{"compound": "Fe3Si", "space_group": "Pm-3m", "experiment": "Fe3Si (D0_3, Fm-3m): saturation moment per atom = 1.27 μB (6.5 K, bulk, prepared at 800 C)", "method": "PBE", "total magnetic moment per atom [μ_B/atom]": 1.56}
{"compound": "L10 MnNi", "system": "at 12 GPa", "method": "PBEsol", "total magnetic moment per atom [μ_B/atom]": 0.00}
{"compound": "Na2CuMnF6", "space_group": "P4mm", "method": "PBE+U", "total magnetic moment per atom [μ_B/atom]": 0.00}
{"compound": "SrV4O8", "space_group": "No. 12", "method": "r²SCAN", "total magnetic moment per atom [μ_B/atom]": 0.14}